Compound, Space group, Case, Functional, Remark, Result
monoclinic Li2SrGeS2Se2, No. 5, +1% (001) biaxial strain, MS0, -, average volume per atom 23.1 Å³ per atom
trigonal SnNb2Se6, No. 164, -, mTASK, -, theoretical band-gap energy 0.00 eV
LiGaSeS, I212121, -, r2SCAN+D4, -, static k value 7.7
tetragonal KCsH2I4, No. 97, -, r2SCAN meta-GGA, -, average volume per atom 39.5 Å³ per atom
trigonal Sr3SeTe2, No. 164, -, DFT (PBEsol), -, E_f -1.83 eV per atom
tetragonal Bi2AsN, No. 123, -, DFT (PBEsol), -, elastic stiffness constant C33 202.8 GPa; elastic stiffness constant C44 27.08 GPa; Hill-averaged Poisson ratio 0.279; aggregate compressional wave velocity VP 3.919 km/s; shear sound speed (polycrystalline) 2.170 km/s; Debye characteristic temperature from elastic data 258.2 K
cubic BiScBa2O6, No. 225, -, MACE-MPA-0 (machine-learned potential), -, incompressibility 116 GPa
rhombohedral Bi2Sc3, No. 166, -, DFT-LDA, -, E_f -0.52 eV per atom
ZrTiAg2Cu2In2, P-4m2, -, AM05, -, E_f -0.12 eV per atom
orthorhombic B3AlP3As, No. 38, pressure: 3 GPa, DFT (PBEsol), -, lowest optical-branch frequency at the BZ center (negative for an imaginary mode) 37.83 cm-1
orthorhombic Al3As2Sb, No. 44, +4.5% (010) biaxial strain, r2SCAN meta-GGA, -, unit-cell edge length a 4.319 Å; unit-cell parameter b 12.14 Å; unit-cell parameter c 6.102 Å; D_calc 3.660 g/cm³; mean nearest-neighbour (NN) spacing 2.527 Å; minimum first-shell distance around Sb 2.691 Å
ZnBiI, Cmcm, -, r2SCAN+D3(BJ), without LO-TO splitting, top zone-centre optical mode 192 cm-1
Sc3IrIn2Al3, P-62m, -, TM, -, E_f -0.60 eV per atom
cubic Li3SbS4, No. 215, -0.5% (001) biaxial strain, r2SCAN meta-GGA, without LO-TO splitting, top zone-centre optical mode 401 cm-1
tetragonal Ag3GeS4, No. 121, -, DFT (PBEsol), -, intrinsic resistivity at 300 K 134.7 micro-ohm cm
orthorhombic FeReB2, No. 38, -, DFT (PBEsol), -, incompressibility 337 GPa
monoclinic NbCa2N3, No. 15, -, r2SCAN+D3(BJ)-ATM, -, static k value 170.7
PbZn3Se2STe, Cm, -, HSE06 hybrid DFT, -, theoretical lowest direct bandgap 2.471 eV
Pb2TeI2, R-3m, -, DFT-LDA, -, average volume per atom 36.4 Å³ per atom
Y3Rh2Ag, P4/mmm, -, SOGGA, -, average volume per atom 20.4 Å³ per atom
rhombohedral Zn2Hg2CdSe5, No. 160, -, HISS+SOC, -, average volume per atom 26.1 Å³ per atom
orthorhombic CuPd4La, No. 65, -, DFT-LDA, -, theoretical band-gap energy 0.00 eV
trigonal ordered In0.25Ga0.75N, No. 156, -, DFT (PBEsol), without LO-TO splitting, top zone-centre optical mode 707 cm-1
trigonal Al3Ga2InP6, No. 156, -, GFN1-xTB (tight binding), -, lowest optical-branch frequency at the BZ center (negative for an imaginary mode) 37.24 cm-1